Computed values

## AuCu3-type YSn3 in Pm-3m
DFT-r2SCAN results
shear modulus: 18 GPa
Young's modulus: 49 GPa

## ZnSi$_{2}$C$_{2}$ in R3m, #160
DFT-r2SCAN results
density: 3.92 g/cm³
cohesive energy: 5.21 eV/atom
states at Fermi level: 0.069 per eV per atom

## LaOS in Cmce, #64
DFT-r2SCAN results
bulk modulus: 93 GPa

## BeTm$_{2}$B$_{3}$C$_{2}$ in Pmc2$_{1}$, #26
DFT-r2SCAN results
density: 7.86 g/cm³
energy above competing phases: 42 meV/atom
states at Fermi level: 0.20 per eV per atom

## Ta$_{4}$TiGe$_{3}$ in I4/mcm, #140
r2SCAN, from the Fermi surface results
mean plasma frequency: 2.49 eV

## Cr$_{2}$P$_{2}$O$_{7}$ in C2/c, #15
r2SCAN+U results
shear modulus: 41 GPa
Young's modulus: 107 GPa

## ZrSi2 in P42/nmc
DFT-r2SCAN results
resistivity at 300 K of a square wire 8 nm wide in r2SCAN: 37.3 μΩ cm

## CdKCsSiTe$_{4}$ in C2/c, #15, temperature: 300
Boltzmann equation in r2SCAN results
mean lattice thermal conductivity at 300 K by the Boltzmann equation in r2SCAN: 0.25 W/(m K)
lattice thermal conductivity in its worst direction at 300 K by the Boltzmann equation in r2SCAN: 0.21 W/(m K)
ratio of the best direction's lattice thermal conductivity to the worst's at 300 K by the Boltzmann equation in r2SCAN: 1.40
mean width of the phonons, as a share of their frequency, in r2SCAN at 300 K: 7.8 %
share of the lattice thermal conductivity that is tunnelling between modes in r2SCAN at 300 K: 50 %